crystal  functional  remark  result
glassy TiO₂-Nb₂O₅ (molar ratio 71.8:28.2)  r2SCAN+rVV10  a learned potential made the glass  average Born dynamical charge of niobium 6.34 e; average Born dynamical charge of oxygen -2.58 e; average Born dynamical charge of titanium 5.30 e
glassy SiO₂-doped Al₂O₃ (19.8 mol% SiO₂)  r2SCAN+rVV10  a learned potential made the glass  average Born dynamical charge of aluminum 2.75 e; average Born dynamical charge of oxygen -1.80 e; average Born dynamical charge of silicon 3.16 e
glassy Hf₀.₆₆Si₀.₂₁Al₀.₁₃O₁.₆₆N₀.₁₈  r2SCAN+rVV10  a learned potential made the glass  average Born dynamical charge of aluminum 3.03 e; average Born dynamical charge of hafnium 4.80 e; average Born dynamical charge of nitrogen -2.81 e; average Born dynamical charge of oxygen -2.28 e; average Born dynamical charge of silicon 3.49 e
glassy Si₀.₆₁Al₀.₁₅Mg₀.₁₃Zr₀.₁₁O₀.₈₁N₀.₆₆  r2SCAN+rVV10  a learned potential made the glass  average Born dynamical charge of aluminum 2.80 e; average Born dynamical charge of magnesium 2.17 e; average Born dynamical charge of nitrogen -2.33 e; average Born dynamical charge of oxygen -1.98 e; average Born dynamical charge of silicon 3.20 e; average Born dynamical charge of zirconium 4.42 e